Simulation summary

We ran PBE0-D3(BJ) on r²SCAN+rVV10 geometries on the reaction Si-O + H2 → Si-H + H-O of one molecule with one Si-O bond in amorphous SiO2 of ordinary density, built by bond switching (at one 1.64 Å bond picked for a low product, with the attacked Si bonded to 4 O, and the leaving O to 2 Si at an angle of 143° to the bond) (remark: the glass is a bond-switching model) and found that its calculated electronic gap of the cell at k = 0 before the gas molecule enters is 8.31 eV, its calculated Eg(Γ) of the cell in the reactant complex is 8.36 eV, its calculated zone-centre energy gap of the cell at the reaction's saddle point is 7.68 eV and its calculated Γ-point electronic gap of the cell in the reaction's final state is 8.34 eV. When the reaction Si-Si + NH3 → Si-NH2 + H-Si of one molecule with one Si-Si bond in Si-rich hydrogenated amorphous silicon nitride (a-SiN:H, 13 at.% H, Si₅₂N₅₆H₁₆ supercell) (at one 2.6 Å bond picked for a low transition state, with the attacked Si bonded to 2 N and 2 Si, and the leaving Si to 1 N and 3 Si at angles of 109°, 112° and 126° to the bond) is calculated with PBE0-D3(BJ) on r²SCAN+rVV10 geometries (remark: the glass is a bond-switching model), the calculated electronic gap of the cell at k = 0 before the gas molecule enters is 4.08 eV, the calculated Eg(Γ) of the cell in the reactant complex is 3.82 eV and the calculated Γ-point electronic gap of the cell in the reaction's final state is 4.24 eV.